Computed values

| Compound | Symmetry | Method | Gravimetric heat capacity at constant volume (298 K) [J g⁻¹ K⁻¹] |
|---|---|---|---|
| In2 Se5 | Cc | r2SCAN+rVV10 | 0.268 |
| Ba1 O8 Si1 V2 | P-3 | r2SCAN | 0.529 |
| alpha-CdP2 | - | r2SCAN | 0.376 |
| O8 P2 W1 | C2/m | r2SCAN+rVV10 | 0.465 |
| O6 P2 Sr1 | P21/c | r2SCAN | 0.590 |
| Au2 O16 S4 Y1 | C2/m | r2SCAN | 0.427 |
| Bi1 O4 Y1 | P21/c | r2SCAN | 0.329 |
| CaGeS2 | Pmc21 | r2SCAN | 0.523 |